Calculated properties

At the r²SCAN level, SrLaRh2O6 (Pmn21) shows a ΔH_f of -2.12 eV/atom. According to r²SCAN+rVV10, Ca2ZnSb2 (P21/c) has a ΔH_f of -0.94 eV/atom. At the r²SCAN level, ordered LaMg0.5Zn1.5In2 (P-4m2) shows a ΔH_f of -0.48 eV/atom. At the r²SCAN level, molybdenum disilicide (Pnma) shows a ΔH_f of -0.46 eV/atom. As measured, MoSi2 (I4/mmm) has a formation enthalpy of -31.48 kcal/mol (298 K).